Calculated properties

Task: estimate the r2SCAN meta-GGA result for the (11-20) surface of Zr3NbC2N2 (P-6m2) (t_film = 4.8 Å).
Answer: surface energy γ 2.97 J m⁻²

Task: estimate the r2SCAN+SOC result for the (100) surface of Rb2NaHgF6 (I4/m) (12.3 Å film) (remark: doubtful: it includes the strain energy of another functional's geometry).
Answer: surface energy γ 0.39 J m⁻²

Q: What does DFT (PBEsol) give for the (001) surface of Rh2In5 (C2/m) (t_film = 14.3 Å)?
A: The surface energy γ is 1.04 J m⁻².

Q: What does MACE-MPA-0 (machine-learned potential) give for the (010) surface of K2HSBr (P21/m) (14.4 Å film)?
A: The surface energy γ is 0.25 J m⁻².

Q: What does vdW-DF give for the (010) surface of SrMgZn2F8 (Cmmm) (t_film = 10.6 Å) (remark: doubtful: it includes the strain energy of another functional's geometry)?
A: The surface energy γ is 0.57 J m⁻².

Task: estimate the DFT (PBEsol) result for the (0001) surface of BaMn3As3 (P63/m) (6.1 Å film).
Answer: surface energy γ 1.22 J m⁻²

Task: estimate the r2SCAN+SOC result for the (100) surface of RaPo3 (P4/mbm) (t_film = 8.2 Å) (remark: doubtful: it includes the strain energy of another functional's geometry).
Answer: surface energy γ 0.22 J m⁻²

Task: estimate the DFT (PBEsol) result for the (101) surface of Tl2SeCl2Br4 (I4/m) (t_film = 5.8 Å).
Answer: surface energy γ 0.04 J m⁻²